Calculated properties

Formula; Symmetry; System; Method; Result
hexagonal boron nitride; -; Al_B–Be_B complex, at the measured lattice, charge 0, spin 1/2, about C1 symmetry, nucleus: B with 3 N at 1.41 to 1.44 Å, 1.41 Å from the atom with the most spin; r²SCAN on HSE06 geometries; "quadrupole coupling eQVzz/h of ¹¹B 3.88 MHz; net spin on the atom (in its Voronoi cell) -0.006 electrons"
rock-salt magnesium monoxide; -; B_Mg–Ti_Mg complex, charge +2, spin 1/2, about C1 symmetry, nucleus: B with 3 O at 1.40 Å and 3 Mg at 2.43 Å, part of the defect, 3.67 Å from the atom with the most spin; HSE06; "quadrupole coupling eQVzz/h of ¹¹B 3.53 MHz; field-gradient asymmetry η 0.01; net spin on the atom (in its Voronoi cell) 0.000 electrons"
wurtzite gallium mononitride; P6_3mc; As_N–B_Ga complex, charge +1, spin 1/2, about Cs symmetry, nucleus: B with 3 N at 1.57 Å and 1 As at 2.22 Å, part of the defect, 2.22 Å from the atom with the most spin; HSE06; "quadrupole coupling eQVzz/h of ¹¹B 2.41 MHz; field-gradient asymmetry η 0.02; net spin on the atom (in its Voronoi cell) 0.075 electrons; net s spin on the atom (in its PAW sphere) -0.002 electrons; net p spin on the atom (in its PAW sphere) 0.022 electrons"